Q: What does PBEsol on HSE06 geometries give for substitutional germanium on the aluminum site next to substitutional zirconium on the aluminum site in corundum (Al2O3) (charge +1, spin 1/2, about C3 symmetry, nucleus: O with 1 Ge at 1.82 Å and 3 Al at 1.88 to 2.06 Å, 1.82 Å from the atom with the most spin, mean of 3 alike) (remark: this charge is never the stable one)?
A: The isotropic hyperfine parameter a for ¹⁷O is -52.6 MHz, the electron–nuclear dipolar coupling constant T for ¹⁷O (A∥ = A_iso + 2T) is -8.98 MHz, the ¹⁷O NQCC is -3.82 MHz and the N↑ − N↓ in the atom's Voronoi cell is 0.054 electrons.

Q: What does PBEsol on HSE06 geometries give for substitutional carbon on the oxygen site next to substitutional strontium on the hafnium site in ZrHfO4 [Pc] (polar orthorhombic phase, Hf and Zr in alternate (001) planes, charge -1, spin 1/2, on the O site with 2 Hf and 1 Zr at a mean 2.11 Å, about C1 symmetry, nucleus: O with 2 Zr at 2.05 to 2.18 Å and 1 Hf at 2.12 Å, 2.83 Å from the atom with the most spin)?
A: The isotropic hyperfine parameter a for ¹⁷O is -11.5 MHz, the electron–nuclear dipolar coupling constant T for ¹⁷O (A∥ = A_iso + 2T) is -3.89 MHz, the ¹⁷O NQCC is 1.74 MHz and the N↑ − N↓ in the atom's Voronoi cell is 0.029 electrons.

Q: What does HSE06 give for substitutional fluorine on the oxygen site next to substitutional tin on the hafnium site in monoclinic HfO2 [P2_1/c] (charge 0, spin 1/2, on the O site with 3 Hf at a mean 2.08 Å, about C1 symmetry, nucleus: O with 3 Hf at 2.09 to 2.20 Å, 2.55 Å from the atom with the most spin) (remark: this charge is never the stable one)?
A: The isotropic hyperfine parameter a for ¹⁷O is -55.1 MHz, the electron–nuclear dipolar coupling constant T for ¹⁷O (A∥ = A_iso + 2T) is -9.41 MHz, the ¹⁷O NQCC is 1.01 MHz, the EFG asymmetry (Vxx − Vyy)/Vzz is 0.30, the N↑ − N↓ in the atom's Voronoi cell is 0.072 electrons and the PAW-sphere s spin population of the atom is 0.006 electrons.

Q: What does HSE06 give for Cr on Zr's site in monoclinic ZrO2 [P21/c] (charge +1, spin 1/2, about C1 symmetry, nucleus: O with 1 Cr at 1.78 Å and 2 Zr at 2.16 to 2.21 Å, 1.78 Å from the atom with the most spin)?
A: The isotropic hyperfine parameter a for ¹⁷O is 3.12 MHz, the electron–nuclear dipolar coupling constant T for ¹⁷O (A∥ = A_iso + 2T) is -11.9 MHz, the ¹⁷O NQCC is -3.99 MHz, the EFG asymmetry (Vxx − Vyy)/Vzz is 0.40, the N↑ − N↓ in the atom's Voronoi cell is 0.014 electrons and the p contribution to the site's PAW-sphere spin magnetisation is 0.003 electrons.

Task: estimate the PBEsol on HSE06 geometries result for Zr on La's site next to interstitial O in hexagonal La2O3 [P-3m1] (charge 0, spin 1/2, about Cs symmetry, nucleus: O with 1 O at 2.12 Å and 5 La at 2.42 to 2.99 Å, with the most spin) (remark: this charge is never the stable one).
Answer: isotropic hyperfine parameter a for ¹⁷O -77.0 MHz, electron–nuclear dipolar coupling constant T for ¹⁷O (A∥ = A_iso + 2T) -66.1 MHz, ¹⁷O NQCC -6.62 MHz and N↑ − N↓ in the atom's Voronoi cell 0.444 electrons

Task: estimate the PBEsol on HSE06 geometries result for substitutional magnesium on the zinc site next to substitutional tin on the zinc site in wurtzite ZnO [P6_3mc] (charge +1, spin 1/2, about Cs symmetry, nucleus: O with 1 Mg at 1.96 Å and 3 Zn at 1.97 to 2.02 Å, 3.18 Å from the atom with the most spin) (remark: probably depends on the cell's size).
Answer: isotropic hyperfine parameter a for ¹⁷O -19.0 MHz, electron–nuclear dipolar coupling constant T for ¹⁷O (A∥ = A_iso + 2T) -1.00 MHz, ¹⁷O NQCC 2.12 MHz and N↑ − N↓ in the atom's Voronoi cell 0.012 electrons

Task: estimate the HSE06 result for substitutional germanium on the silicon site next to substitutional sulfur on the oxygen site in alpha-quartz SiO2 (charge +1, spin 1/2, about C1 symmetry, nucleus: O with 2 Si at 1.62 Å, 2.88 Å from the atom with the most spin).
Answer: isotropic hyperfine parameter a for ¹⁷O -11.8 MHz, electron–nuclear dipolar coupling constant T for ¹⁷O (A∥ = A_iso + 2T) -4.69 MHz, ¹⁷O NQCC -5.22 MHz, EFG asymmetry (Vxx − Vyy)/Vzz 0.30, N↑ − N↓ in the atom's Voronoi cell 0.028 electrons and PAW-sphere s spin population of the atom 0.002 electrons

Task: estimate the r²SCAN on HSE06 geometries result for N on O's site next to N on O's site in MgO [Fm-3m] (charge +2, spin 1, about D2h symmetry, nucleus: O with 6 Mg at 2.09 to 2.17 Å, 2.72 Å from the atom with the most spin, mean of 4 alike) (remark: in a test radical the isotropic part was over 25% off the all-electron value).
Answer: isotropic hyperfine parameter a for ¹⁷O 0.74 MHz and electron–nuclear dipolar coupling constant T for ¹⁷O (A∥ = A_iso + 2T) -1.56 MHz